compound; symmetry; theory; volume [Å³ per atom]
intermetallic Mo8Rh4Al3Ni; I4/mmm, No. 139; DFT (PBEsol); 14.4
Br2Cl4LuSc; C2, No. 5; DFT-LDA; 26.4
AsSc2Te; P63/mmc, No. 194; r2SCAN meta-GGA; 22.8
intermetallic MgW4Ir5; P4/mmm, No. 123; r2SCAN meta-GGA; 14.9